DFT results

Cd3HgS4 (Pm) / GGA-PBE / volume per atom 26.2 Å^3/atom
Ba2Ag2CS (P-6m2), neutral Li interstitial, 24-atom cell, from the pure elements / GGA-PBEsol / formation energy E_f 1.42 eV
Ge1 S1 Se1 (P-3m1), germanium-site indium (next to 6 Se), with 12.5% indium / r2SCAN+D3(BJ) / density of electronic states g(E) within roughly 0.4 eV on either side of the Fermi level 0.194 states/eV per atom
Nb1 Sb2 Ta1 (Imm2), (010) slab, t_film = 3.7 Å / GGA-PBE / γ_surf 1.23 J/m2